Relaxed structures from a DFT study of Cu on Zn's site in ZnSe (F-43m)

They can include metastable forms, forms that only their symmetry keeps from distorting, and reference structures, such as a clean host or a free molecule. Many lattices were held, and may come from another functional. Learned potentials proposed many of the starting structures, and made any amorphous part.

A supercell with the defect (1 Cu, 108 Se and 107 Zn atoms, charge -1), relaxed in r2SCAN:
216
Lattice="0 16.9995 0 -16.9995 0 0 0 0 16.9995" pbc="T T T"
Zn -11.351 0 0
Zn -5.649 0 0
Cu -0.001 0.002 0.001
Zn -14.196 2.805 0.033
Zn -8.5 2.828 0
Zn 0 5.649 0
Zn -11.335 5.665 0.002
Zn -5.666 5.666 -0.001
Zn -14.171 8.5 0
Zn -8.5 8.5 0
Zn -2.828 8.5 0
Zn -5.665 11.335 0.002
Zn 0 11.351 0
Zn -8.5 14.171 0
Zn -2.803 14.195 0.033
Se -15.606 1.392 1.393
Se -9.919 1.416 1.416
Se -4.24 1.418 1.416
Se -7.082 4.249 1.417
Se -1.417 4.241 1.416
Se -12.747 4.253 1.415
Se -15.584 7.081 1.415
Se -9.915 7.085 1.417
Se -4.249 7.083 1.417
Se -12.751 9.917 1.417
Se -7.084 9.916 1.417
Se -1.415 9.92 1.415
Se -4.252 12.748 1.415
Se -15.583 12.759 1.416
Se -9.917 12.751 1.417
Se -12.759 15.583 1.416
Se -7.08 15.584 1.415
Se -1.392 15.608 1.392
Zn -14.194 0.033 2.804
Zn -8.5 0 2.828
Zn -16.967 2.805 2.804
Zn -11.342 2.834 2.834
Zn -5.653 2.825 2.825
Zn -14.166 5.658 2.834
Zn -8.499 5.665 2.831
Zn -2.825 5.653 2.825
Zn -11.335 8.5 2.831
Zn -5.665 8.499 2.831
Zn 0 8.5 2.828
Zn -14.175 11.346 2.824
Zn -8.5 11.335 2.831
Zn -2.834 11.342 2.833
Zn -11.347 14.175 2.824
Zn -5.658 14.166 2.834
Zn -0.033 14.196 2.804
Zn -2.805 16.967 2.803
Se -7.082 1.418 4.249
Se -1.416 1.417 4.239
Se -4.249 4.249 4.249
Se -7.083 7.083 4.25
Se -1.417 7.083 4.249
Se -15.582 9.918 4.249
Se -9.916 9.917 4.25
Se -4.25 9.916 4.25
Se -7.084 12.75 4.25
Se -12.75 12.751 4.249
Se -15.583 15.584 4.24
Se -9.917 15.582 4.248
Se -12.746 1.415 4.254
Se -15.584 4.253 4.253
Se -9.915 4.25 4.25
Se -12.749 7.084 4.25
Se -1.415 12.747 4.252
Se -4.252 15.585 4.252
Zn 0 0 5.649
Zn -11.334 0.001 5.665
Zn -14.166 2.834 5.659
Zn -8.499 2.831 5.665
Zn -2.824 2.824 5.653
Zn -11.336 5.664 5.664
Zn -5.663 5.663 5.663
Zn 0.001 5.665 5.666
Zn -14.169 8.5 5.665
Zn -8.5 8.5 5.667
Zn -2.832 8.499 5.665
Zn -11.337 11.337 5.663
Zn -5.664 11.336 5.664
Zn -0.002 11.335 5.665
Zn -14.176 14.175 5.653
Zn -8.5 14.168 5.665
Zn -2.833 14.166 5.658
Zn -5.665 16.998 5.665
Se -15.584 1.416 7.081
Se -9.915 1.417 7.084
Se -4.249 1.418 7.082
Se -1.417 4.249 7.083
Se -12.749 4.25 7.084
Se -7.083 4.25 7.083
Se -15.583 7.085 7.084
Se -9.916 7.083 7.083
Se -4.25 7.083 7.083
Se -12.749 9.917 7.083
Se -7.083 9.916 7.083
Se -1.417 9.916 7.084
Se -9.917 12.749 7.082
Se -4.25 12.75 7.084
Se -15.582 12.751 7.082
Se -12.751 15.582 7.082
Se -7.084 15.583 7.084
Se -1.416 15.584 7.08
Zn -14.171 0 8.5
Zn -8.5 0 8.5
Zn -2.828 0 8.5
Zn -11.335 2.831 8.501
Zn -5.665 2.831 8.499
Zn 0 2.828 8.5
Zn -14.169 5.664 8.501
Zn -8.5 5.667 8.5
Zn -2.831 5.664 8.499
Zn -11.333 8.5 8.5
Zn -5.667 8.5 8.5
Zn 0 8.5 8.5
Zn -14.168 11.335 8.499
Zn -8.5 11.332 8.5
Zn -2.831 11.335 8.5
Zn -11.335 14.168 8.499
Zn -5.665 14.168 8.5
Zn 0 14.171 8.5
Se -12.751 1.417 9.917
Se -7.085 1.417 9.915
Se -1.416 1.416 9.919
Se -15.582 4.249 9.917
Se -9.917 4.25 9.917
Se -4.25 4.25 9.915
Se -12.749 7.083 9.917
Se -7.083 7.084 9.916
Se -1.417 7.085 9.915
Se -15.582 9.915 9.915
Se -9.916 9.916 9.916
Se -4.25 9.917 9.916
Se -12.749 12.749 9.915
Se -7.083 12.75 9.916
Se -1.417 12.751 9.917
Se -15.584 15.584 9.919
Se -9.915 15.583 9.915
Se -4.249 15.582 9.917
Zn -5.666 0.002 11.334
Zn -14.175 2.824 11.347
Zn -8.501 2.831 11.335
Zn -2.834 2.834 11.342
Zn -11.337 5.662 11.337
Zn -5.664 5.664 11.335
Zn -0.002 5.665 11.334
Zn -14.169 8.499 11.335
Zn -8.5 8.5 11.333
Zn -2.831 8.501 11.335
Zn -11.335 11.335 11.335
Zn -5.663 11.337 11.337
Zn 0.002 11.334 11.334
Zn -14.166 14.166 11.342
Zn -8.499 14.168 11.335
Zn -2.824 14.175 11.347
Zn -11.334 16.998 11.335
Zn 0 -0.001 11.351
Se -4.253 1.415 12.747
Se -7.084 4.251 12.749
Se -1.415 4.254 12.746
Se -9.917 7.083 12.749
Se -4.25 7.084 12.749
Se -12.749 9.916 12.749
Se -7.083 9.917 12.749
Se -15.584 12.746 12.746
Se -9.915 12.749 12.749
Se -12.747 15.585 12.747
Se -15.584 1.416 12.76
Se -9.917 1.417 12.751
Se -12.751 4.249 12.751
Se -15.582 7.083 12.751
Se -1.417 9.917 12.751
Se -4.249 12.751 12.75
Se -7.082 15.582 12.751
Se -1.416 15.584 12.76
Zn -8.5 0 14.172
Zn -2.804 0.033 14.197
Zn -11.347 2.824 14.176
Zn -5.658 2.833 14.165
Zn -0.034 2.804 14.195
Zn -14.176 5.653 14.175
Zn -8.501 5.664 14.169
Zn -2.834 5.659 14.166
Zn -11.335 8.499 14.168
Zn -5.665 8.501 14.168
Zn 0 8.5 14.172
Zn -14.165 11.342 14.166
Zn -8.499 11.335 14.169
Zn -2.825 11.346 14.175
Zn -16.967 14.195 14.195
Zn -11.341 14.166 14.166
Zn -5.653 14.175 14.175
Zn -14.196 16.966 14.196
Se -12.76 1.416 15.584
Se -7.08 1.416 15.584
Se -1.393 1.394 15.608
Se -15.584 4.24 15.583
Se -9.917 4.249 15.582
Se -4.254 4.254 15.584
Se -12.751 7.083 15.582
Se -7.084 7.085 15.582
Se -1.416 7.081 15.584
Se -15.584 9.92 15.584
Se -9.915 9.915 15.582
Se -4.249 9.917 15.582
Se -12.747 12.747 15.584
Se -7.082 12.751 15.582
Se -1.416 12.759 15.583
Se -15.609 15.608 15.608
Se -9.919 15.584 15.584
Se -4.24 15.583 15.584
Zn -2.806 2.807 16.966
Zn -11.334 11.334 16.998
Zn -14.197 14.195 16.966
